Within r²SCAN, T2-MgAl2C2 in P-3m1 is found to have an incompressibility of 143 GPa.